HfNiCuIn intermetallic [#216], -3% biaxial strain in (001), no Poisson relaxation by GGA-PBEsol -> calculated band-gap energy 0.00 eV
gallium aluminum arsenide (Ga₂AlAs₃) [#119], at 1.5 gigapascals by r²SCAN (remark: without LO-TO splitting) -> highest phonon wavenumber at q = 0 (without LO–TO splitting) 389 cm-1
cubic double perovskite strontium aluminum niobate, under biaxial strain of +1% in the (001) plane by HSE06 -> calculated band-gap energy 4.54 eV
tantalum tungsten molybdenum arsenide (Ta₂WMoAs₄) [#38] by GGA-PBEsol -> frequency of the lowest Γ-point optical mode (negative values denote imaginary frequencies) 78.72 cm-1, electron-phonon coupling constant λ 0.217, electron mean free path at room temperature 9.749 nm